r2SCAN-L run on monoclinic Ti2Sn2SSe7 (space group Cm, No. 8), 2D form, 2-layer stack finished: density of states within about 0.2 eV of the Fermi energy = 0.206 states/eV per atom
r²SCAN run on tetragonal Hf5Fe4Al (space group P4/mmm, No. 123), (101) surface, 12.2 Å thin film finished: density of states within about 0.2 eV of the Fermi energy = 0.581 states/eV per atom, largest atomic spin magnetic moment = 2.974 μ_B
r2SCAN+SOC run on tetragonal PdAuSn (space group I4mm, No. 107), (110) surface, 12.5 Å thin film finished: density of states within about 0.2 eV of the Fermi energy = 0.291 states/eV per atom
GGA-PBEsol run on hexagonal Ta2CoAl3 (space group P63/mmc, No. 194), (10-10) surface, 4.4 Å thin film finished: density of states within about 0.2 eV of the Fermi energy = 0.865 states/eV per atom, spin polarization near the Fermi level = 5.92 %, largest atomic spin magnetic moment = 0.485 μ_B
GGA-PBEsol run on TaNiAl2 (space group P4/mmm), (110) surface, 6.0 Å film finished: density of states within about 0.2 eV of the Fermi energy = 0.653 states/eV per atom
r²SCAN run on rhombohedral AuCu2Sn4 (space group R-3m, No. 166), (0001) surface, 8.9 Å thin film finished: density of states within about 0.2 eV of the Fermi energy = 0.405 states/eV per atom
SOGGA run on tetragonal Sr2Zr2Sb2OF2 (space group I4/mmm, No. 139) finished: density of states within about 0.2 eV of the Fermi energy = 0.335 states/eV per atom
HSE run on tetragonal TaNb2C3 (space group P4/nmm, No. 129), (100) surface, 9.4 Å thin film finished: density of states within about 0.2 eV of the Fermi energy = 0.240 states/eV per atom
HSE run on rhombohedral PdTe (palladium monotelluride) (space group R3m, No. 160), (11-20) surface, 16.6 Å thin film finished: density of states within about 0.2 eV of the Fermi energy = 0.247 states/eV per atom
optB88-vdW run on monoclinic PdSnSe3 (space group P21/m, No. 11), 2D form, number of layers: 1 (remark: doubtful: the k-mesh, or the interpolation on it, may be too coarse) finished: density of states within about 0.2 eV of the Fermi energy = 0.368 states/eV per atom
r²SCAN run on monoclinic NiNb2S4Se2 (space group C2/m, No. 12), 2D form, number of layers: 1 finished: density of states within about 0.2 eV of the Fermi energy = 0.179 states/eV per atom
GGA-PBEsol run on tetragonal MnFe2PdNi2 (space group P4/mmm, No. 123) finished: density of states within about 0.2 eV of the Fermi energy = 0.793 states/eV per atom, spin polarization near the Fermi level = -37.32 %, GH = 85.09 GPa, VRH-averaged elastic modulus E = 221.1 GPa, c11 = 319.5 GPa, c12 = 48.82 GPa
r²SCAN run on orthorhombic NiGe (space group Pnma), (110) surface, 7.2 Å film finished: density of states within about 0.2 eV of the Fermi energy = 0.515 states/eV per atom
r²SCAN run on monoclinic Sr2Pt2Al3 (space group C2/m, No. 12), (001) surface, 19.4 Å thin film finished: density of states within about 0.2 eV of the Fermi energy = 0.371 states/eV per atom
r²SCAN run on trigonal Mo2Cr (space group P-3m1, No. 164), (0001) surface, 10.6 Å thin film finished: density of states within about 0.2 eV of the Fermi energy = 0.663 states/eV per atom
DFT-LDA run on tetragonal Ru4CoAl5 (space group P4/mmm, No. 123) finished: density of states within about 0.2 eV of the Fermi energy = 0.748 states/eV per atom
optPBE-vdW run on cubic Mn2CoSn (space group F-43m, No. 216), (110) surface, 6.3 Å thin film (remark: doubtful: the cells may be in different spin or electronic states, so their differences needn't come from the stated change) finished: density of states within about 0.2 eV of the Fermi energy = 0.948 states/eV per atom, spin polarization near the Fermi level = -22.30 %, largest atomic spin magnetic moment = 3.493 μ_B
DFT-LDA run on PdCuZnAl, (110) slab, approximately 11 Å thick finished: density of states within about 0.2 eV of the Fermi energy = 0.323 states/eV per atom
GGA-PBEsol run on tetragonal EuZn2Sn2 (space group P4/nmm, No. 129), (100) surface, 4.5 Å thin film (remark: doubtful) finished: density of states within about 0.2 eV of the Fermi energy = 1.034 states/eV per atom, spin polarization near the Fermi level = 55.23 %
HSEsol run on Hf6ZnSn2, (10-10) slab, about 13 Å thick, orientation given in the ordered crystal's axes, with indium in place of the outermost tin (remark: doubtful: the average over energy may be far from the value at the Fermi level itself, and can even change the other way) finished: density of states within about 0.2 eV of the Fermi energy = 0.864 states/eV per atom
HSE run on tetragonal VRh2Ga (space group I4/mmm, No. 139), (100) surface, 5.9 Å thin film finished: density of states within about 0.2 eV of the Fermi energy = 0.468 states/eV per atom, spin polarization near the Fermi level = 18.51 %, largest atomic spin magnetic moment = 2.204 μ_B
r²SCAN run on orthorhombic Y3Si (space group Pnma, No. 62), (010) surface, 13.6 Å thin film finished: density of states within about 0.2 eV of the Fermi energy = 1.078 states/eV per atom
HSE03 run on orthorhombic MnCo3B2 (space group Fmm2, No. 42), (110) surface, 3.6 Å thin film finished: density of states within about 0.2 eV of the Fermi energy = 0.341 states/eV per atom, spin polarization near the Fermi level = -0.74 %, largest atomic spin magnetic moment = 3.995 μ_B
GGA-PBEsol run on tetragonal Nb6WPt (space group I4/mmm, No. 139), (100) surface, 6.9 Å thin film finished: density of states within about 0.2 eV of the Fermi energy = 1.191 states/eV per atom
r²SCAN run on orthorhombic ScNbP (space group Pnma, No. 62), (001) surface, 12.3 Å thin film finished: density of states within about 0.2 eV of the Fermi energy = 0.530 states/eV per atom
GGA-PBEsol run on tetragonal TbNi2Si2 (space group I4/mmm, No. 139), (100) surface, 5.9 Å thin film finished: density of states within about 0.2 eV of the Fermi energy = 1.835 states/eV per atom, spin polarization near the Fermi level = -70.11 %, largest atomic spin magnetic moment = 5.914 μ_B
r2SCAN+SOC run on Mg4Rh2PtAu (space group R-3m), (10-10) surface, 5.1 Å film finished: density of states within about 0.2 eV of the Fermi energy = 0.510 states/eV per atom
HSEsol+SOC run on TaWMo, (100) slab, roughly 13 Å in thickness, outermost Mo sites occupied by Nb finished: density of states within about 0.2 eV of the Fermi energy = 0.542 states/eV per atom
DFT-LDA run on tetragonal Ti5In2Sn (space group I4/mmm, No. 139), (100) surface, 10.3 Å thin film finished: density of states within about 0.2 eV of the Fermi energy = 1.203 states/eV per atom
HSE run on TiNb2C2 (space group C2/c) finished: density of states within about 0.2 eV of the Fermi energy = 0.497 states/eV per atom
DFT-LDA run on tetragonal Ca4SnP (space group P4/mmm, No. 123), (101) surface, 16.4 Å thin film finished: density of states within about 0.2 eV of the Fermi energy = 0.439 states/eV per atom
HSE12s run on trigonal CoPtCu4 (space group P-3m1, No. 164), (10-10) surface, 6.7 Å thin film finished: density of states within about 0.2 eV of the Fermi energy = 0.272 states/eV per atom, spin polarization near the Fermi level = -8.79 %, largest atomic spin magnetic moment = 2.163 μ_B